Calculated properties

| Compound | System | Functional | Remark | Result |
|---|---|---|---|---|
| amorphous SiO2 film surface with an areal OH density of 4.1/nm² | reaction O-H* + B2H6 → O-BH2* + BH3* + H2 (with further changes of bonds), surface cell area 1.45 nm² | r2SCAN+rVV10 | this method missed its lab check on barriers; one patch of a glass that a learned potential made; other bonds change too; the slab has a lower form | barrier height measured from the adsorbed state 0.89 eV; transition-state energy relative to the separated reactants 0.51 eV |
| a-InGaZnO4:Cl_i | charge -1, as a chloride ion, with Cl bonded to In at 2.57 Å, In at 2.71 Å, In at 2.99 Å | r²SCAN | a learned potential made the glass | highest local vibrational mode frequency of the defect (harmonic, frozen host) 232 cm^-1; Bader partial charge on that chlorine -0.66 e |